Ti(NMe2)4 adsorbed on a free sheet of graphene, molecular adsorption, coverage 0.77 nm⁻²; r²SCAN+rVV10; shortest non-bonded adsorbate H to surface C distance 2.77 Å; largest Δr(Ti–N) upon adsorption 0.018 Å